Ga2CaP2 in P6_3/mmc, No. 194, at a pressure of 3 GPa; PBE; lattice constant a: 3.817 Å; lattice constant c: 16.27 Å; density: 3.906 g/cm³; mean distance to the nearest neighbour: 2.510 Å; shortest distance from P to its first shell of neighbours: 2.417 Å; longest distance from P to its first shell of neighbours: 2.417 Å; vs measured: Ga2CaP2 (hexagonal, P63/mmc) at ambient pressure: a = 3.824, c = 16.393 Å (single crystal, 200 K), density = 3.853 g/cm³ (single crystal, 200 K, X-ray density)
PtSiCSn in R3m, No. 160, at a pressure of 4 GPa; rev-vdW-DF2; lattice constant a: 3.087 Å; lattice constant c: 21.82 Å; density: 9.788 g/cm³; mean distance to the nearest neighbour: 2.085 Å; shortest distance from Sn to its first shell of neighbours: 2.231 Å; longest distance from Sn to its first shell of neighbours: 2.231 Å
HfReS2Se2 in P3m1, +3% biaxial strain in the (0001) plane; PBE+D3(BJ); lattice constant a: 3.534 Å; lattice constant c: 11.98 Å; density: 7.518 g/cm³; mean distance to the nearest neighbour: 2.537 Å; shortest distance from Hf to its first shell of neighbours: 2.548 Å; longest distance from Hf to its first shell of neighbours: 2.675 Å
CdZnSeS in I212121; PBE; lattice constant a: 5.786 Å; lattice constant b: 5.795 Å; lattice constant c: 11.74 Å; density: 4.875 g/cm³; mean distance to the nearest neighbour: 2.456 Å
NbRuSr2O6 in I4/m, No. 87; PBE; lattice constant a: 5.645 Å; lattice constant c: 8.045 Å; density: 6.026 g/cm³; mean distance to the nearest neighbour: 2.132 Å; shortest distance from Nb to its first shell of neighbours: 1.993 Å; longest distance from Nb to its first shell of neighbours: 1.993 Å
NbWS2Te2 in P-6m2; r2SCAN+rVV10; lattice constant a: 3.331 Å; lattice constant c: 13.74 Å; density: 7.494 g/cm³; mean distance to the nearest neighbour: 2.618 Å; shortest distance from S to its first shell of neighbours: 2.448 Å; longest distance from S to its first shell of neighbours: 2.448 Å
MnNi2Cu in Cmmm, +1% uniaxial strain along [100]; LDA; lattice constant a: 5.028 Å; lattice constant b: 6.857 Å; lattice constant c: 2.454 Å; density: 9.257 g/cm³; mean distance to the nearest neighbour: 2.454 Å; shortest distance from Mn to its first shell of neighbours: 2.454 Å
ordered W0.5Mo0.5O3 in Pm, No. 6, -1% equibiaxial strain in (001); rev-vdW-DF2; lattice constant a: 3.803 Å; lattice constant b: 3.702 Å; lattice constant c: 7.406 Å; density: 6.149 g/cm³; mean distance to the nearest neighbour: 1.786 Å; shortest distance from Mo to its first shell of neighbours: 1.677 Å
TeSe5 in C2, No. 5, +0.5% equibiaxial strain in (010); PBEsol; lattice constant a: 12.70 Å; lattice constant b: 4.049 Å; lattice constant c: 7.147 Å; density: 5.671 g/cm³; mean distance to the nearest neighbour: 2.488 Å; shortest distance from Se to its first shell of neighbours: 2.439 Å
TaW4Si7 in Amm2, No. 38, at a pressure of 4 GPa; r²SCAN; lattice constant a: 9.108 Å; lattice constant b: 4.574 Å; lattice constant c: 7.997 Å; density: 11.09 g/cm³; mean distance to the nearest neighbour: 2.597 Å; mean distance from the Ta site to its 10 nearest neighbours: 2.673 Å
PbSi7C8 in P3m1, at 10 GPa; PBEsol; lattice constant a: 3.100 Å; lattice constant c: 20.52 Å; density: 4.860 g/cm³; mean distance to the nearest neighbour: 1.872 Å; shortest distance from Pb to its first shell of neighbours: 2.093 Å; longest distance from Pb to its first shell of neighbours: 2.236 Å
WNbC in P3m1, No. 156, uniaxial strain ε = -1% along [11-20]; PBEsol; lattice constant a: 3.075 Å; lattice constant c: 4.769 Å; density: 12.35 g/cm³; mean distance to the nearest neighbour: 2.127 Å; shortest distance from Nb to its first shell of neighbours: 2.161 Å; longest distance from Nb to its first shell of neighbours: 2.170 Å
LiNa2SbO4 in P-6m2, No. 187; PBE; lattice constant a: 3.639 Å; lattice constant c: 9.394 Å; density: 3.678 g/cm³; mean distance to the nearest neighbour: 2.086 Å
InB2N3 in Cmc2_1, No. 36, +1.5% equibiaxial strain in (100); PBEsol; lattice constant a: 2.764 Å; lattice constant b: 16.40 Å; lattice constant c: 4.490 Å; density: 5.824 g/cm³; mean distance to the nearest neighbour: 1.685 Å; shortest distance from In to its first shell of neighbours: 2.142 Å
ReMoW2S8 in Pmm2, No. 25, uniaxial strain ε = -0.75% along [100]; PBE+D3(BJ); lattice constant a: 3.115 Å; lattice constant b: 12.13 Å; lattice constant c: 5.469 Å; density: 7.281 g/cm³; mean distance to the nearest neighbour: 2.393 Å; shortest distance from Re to its first shell of neighbours: 2.369 Å
ordered Cd0.5Zn0.5O in P3m1, No. 156, +1.5% equibiaxial strain in (0001); PBE; lattice constant a: 3.482 Å; lattice constant c: 5.597 Å; density: 5.929 g/cm³; mean distance to the nearest neighbour: 2.052 Å; shortest distance from Zn to its first shell of neighbours: 1.973 Å; longest distance from Zn to its first shell of neighbours: 2.083 Å
PtMg2Li in Fm-3m, No. 225; PBE; lattice constant a: 6.424 Å; density: 6.279 g/cm³; mean distance to the nearest neighbour: 2.782 Å; shortest distance from Li to its first shell of neighbours: 2.782 Å; longest distance from Li to its first shell of neighbours: 2.782 Å
AlCo in R-3m, No. 166, -2% equibiaxial strain in (0001); PBEsol; lattice constant a: 2.629 Å; lattice constant c: 11.63 Å; density: 6.152 g/cm³; mean distance to the nearest neighbour: 2.461 Å; shortest distance from Al to its first shell of neighbours: 2.461 Å; longest distance from Al to its first shell of neighbours: 2.629 Å; vs measured: unstrained AlCo (B2, Pm-3m): density = 6.14 g/cm³ (from lattice parameters)
Cd2PCl in R3m, No. 160, +1.6% equibiaxial strain in (0001); PBEsol; lattice constant a: 4.358 Å; lattice constant c: 20.25 Å; density: 4.356 g/cm³; mean distance to the nearest neighbour: 2.539 Å; shortest distance from Cl to its first shell of neighbours: 2.759 Å; longest distance from Cl to its first shell of neighbours: 3.010 Å
Tl2GeCl3I3 in R3m, +1.5% biaxial strain in the (0001) plane; rev-vdW-DF2; lattice constant a: 7.717 Å; lattice constant c: 17.39 Å; density: 5.379 g/cm³; mean distance to the nearest neighbour: 2.735 Å; shortest distance from Ge to its first shell of neighbours: 2.334 Å; longest distance from Ge to its first shell of neighbours: 2.334 Å
In5AgS8 in F-43m, No. 216; PBEsol; lattice constant a: 10.81 Å; density: 4.930 g/cm³; mean distance to the nearest neighbour: 2.512 Å; vs measured: In5AgS8 (spinel, Fd-3m): density = 4.85 g/cm³ (directly measured, not X-ray)
AgLiCSe3 in Cc, No. 9, at a pressure of 1.5 GPa; PBEsol; lattice constant a: 10.70 Å; lattice constant b: 6.277 Å; lattice constant c: 7.688 Å; density: 5.104 g/cm³; mean distance to the nearest neighbour: 2.091 Å; shortest distance from Li to its first shell of neighbours: 2.577 Å
ordered Ge1.5Sn1.5N4 in R-3m, No. 166, +1% equibiaxial strain in (11-20); PBEsol; lattice constant a: 6.160 Å; lattice constant c: 15.11 Å; density: 6.934 g/cm³; mean distance to the nearest neighbour: 1.987 Å; shortest distance from N to its first shell of neighbours: 1.891 Å; longest distance from N to its first shell of neighbours: 2.176 Å
Tl3Zn3Nd2 in Pmmm, No. 47; PBE; lattice constant a: 4.518 Å; lattice constant b: 4.716 Å; lattice constant c: 9.389 Å; density: 9.113 g/cm³; mean distance to the nearest neighbour: 3.214 Å; shortest distance from Zn to its first shell of neighbours: 3.184 Å